DFT results

rhombohedral Ca₂PBr in R3̄m
functional: DFT-LDA
elastic constant C13: 25.50 GPa
elastic constant C33: 63.52 GPa
elastic constant C44: 26.02 GPa
Poisson's ratio (Hill average): 0.242
longitudinal speed of sound in a polycrystal: 4.967 km/s
transverse speed of sound in a polycrystal: 2.899 km/s

TiAl3-type Pd₃In
functional: vdW-DF2
remark: without LO-TO splitting
highest zone-center phonon: 162 cm⁻¹

monoclinic HfSnPt₂Se₈ in P2/m, +2.4% uniaxial strain along [100], other dimensions held
functional: r2SCAN+D3(BJ)
energy relative to the unstrained cell: 4.795 meV/atom
uniaxial stress, positive in tension: 2.671 GPa

tetragonal Nb₅Mo in P4/mmm
functional: PET-OMat-S (machine-learned potential)
volume: 17.8 Å³ per atom

tetragonal Mo₅NbRh₂ in P4̄m2
functional: r²SCAN
density of states within about 0.2 eV of the Fermi level: 1.163 states/eV per atom

V6C3N2 in C2/m, on the lattice of Ti6C3N2
functional: WC
density of states within about 0.4 eV of the Fermi level: 0.702 states/eV per atom

tetragonal TiCu₂Ni₂ in I4/mmm
functional: MACE-MPA-0 (machine-learned potential)
remark: doubtful: the cell is unstable against strain in DFT
elastic constant C11: 141.8 GPa
elastic constant C12: 171.8 GPa
elastic constant C13: 139.3 GPa
elastic constant C33: 271.8 GPa
elastic constant C44: 76.59 GPa

ScRhPdCd in F-43m, on the lattice of ScRhNiCd
functional: HISS
remark: without LO-TO splitting
highest zone-center phonon: 243 cm⁻¹

rhombohedral Si₃C in R3m, at 10 GPa
functional: r²SCAN
remark: doubtful: the k-mesh, or the interpolation on it, may be too coarse
lattice constant a: 3.242 Å
lattice constant c: 17.67 Å
density: 2.981 g/cm³
change in volume: -8.864 %

tetragonal CaY₃ in P4/mmm
functional: HSE
remark: doubtful: it includes the strain energy of another functional's geometry
formation energy: 0.09 eV per atom

rhombohedral NaAs₃ in R3̄m
functional: GGA-PBEsol
formation energy: 0.37 eV per atom

PdAu2Zn2 in R-3m
functional: HISS
volume: 15.5 Å³ per atom